{"formula": "Ag2SiTe3", "sg": "Imm2, #44", "case": "(010) surface plane", "xc": "r²SCAN", "Ead of H using r²SCAN [eV]": 0.53, "r2SCAN Ead(CH3) [eV]": 1.20, "r²SCAN adsorption energy difference ΔE_H − ΔE_CH3 [eV]": -0.67}
{"formula": "Mn4FeGe", "sg": "Cmmm", "case": "(131) surface, slab: large", "xc": "r²SCAN", "Ead of H using r²SCAN [eV]": -0.84, "Ead of N using r²SCAN [eV]": -1.63, "difference in adsorption energies (H minus N) at the r²SCAN level [eV]": 0.789}
{"formula": "Pd4AlSi", "sg": "Pmc21", "case": "(010) surface, slab: large", "xc": "r²SCAN", "Ead of H using r²SCAN [eV]": -0.22, "Ead of S using r²SCAN [eV]": -1.161, "difference in adsorption energies (H minus S) at the r²SCAN level [eV]": 0.94}
{"formula": "Sc5Te8", "sg": "C2/m, #12", "case": "(20-1) surface plane", "xc": "r²SCAN", "Ead of H using r²SCAN [eV]": 0.12, "r2SCAN Ead(NH2) [eV]": -0.75, "r²SCAN adsorption energy difference ΔE_H − ΔE_NH2 [eV]": 0.87}
{"formula": "UNiGa5", "sg": "P4/mmm, #123", "case": "(112) surface plane, slab: large", "xc": "r²SCAN", "Ead of H using r²SCAN [eV]": -0.32}
{"formula": "Dy5Zn3", "sg": "P4/mmm, #123", "case": "(001) surface plane", "xc": "r²SCAN", "Ead of H using r²SCAN [eV]": -0.78}
{"formula": "ScNiIn", "sg": "Pmma, #51", "case": "(001) surface plane", "xc": "r²SCAN", "Ead of H using r²SCAN [eV]": -0.33, "r2SCAN Ead(CO) [eV]": -1.58, "r²SCAN adsorption energy difference ΔE_H − ΔE_CO [eV]": 1.25}
{"formula": "dihafnium nitride", "sg": "P4_2/mnm, #136", "case": "(111) surface plane", "xc": "r²SCAN", "Ead of H using r²SCAN [eV]": -1.36, "Ead of N using r²SCAN [eV]": -4.04, "difference in adsorption energies (H minus N) at the r²SCAN level [eV]": 2.686}